zinc blende boron arsenide, As on the B site paired with a H interstitial (As(B)–H(i)), charge +1, atom: As with 1 H at 1.53 Å, 3 B at 2.05 Å and 1 As at 2.57 Å, bonded to the defect's own As
functional: PBEsol ΔSCF on r2SCAN geometries
remark: such values missed their lab check; one k-point can split like atoms by about 0.3 eV
As 3d core-level binding energy shift from the defect-free crystal: 0.18 eV

zinc blende aluminum arsenide, C dopant on an As site paired with an As vacancy (C(As)–V(As)), charge +2, atom: As with 4 Al at 2.39 to 2.50 Å, 4.1 Å from the defect
functional: r2SCAN ΔSCF
remark: such values missed their lab check; one k-point can split like atoms by about 0.3 eV
As 3d core-level binding energy shift from the defect-free crystal: 0.78 eV
As 3d BE shift due to initial-state effects, relative to the perfect lattice: 0.80 eV
core-hole screening component of the arsenic 3d XPS chemical shift vs. the defect-free crystal: -0.02 eV